Calculated properties

With RPBE, we obtain for Ar segregant at the Σ3 (112)[1-10] STGB in bcc Mo (one impurity atom per 0.73 nm²) (remark: the same calculation in r2SCAN missed its lab check) a segregation energy at the preferred site with respect to the substitutional position in bulk Mo (negative = exothermic) of -0.59 eV.